{"compound": "Ir(hfac)(CO)2 adsorbed on Ir(211) precovered with 2.2 B per nm²", "system": "1.82 nm² cell, hfac: hexafluoroacetylacetonate", "method": "rev-vdW-DF2", "remark": "this method missed its lab check on clean surfaces; an adsorbed state may be short-lived; it binds differently on the clean surface", "adsorption energy relative to that on the clean surface (positive = destabilized) [eV]": 0.86}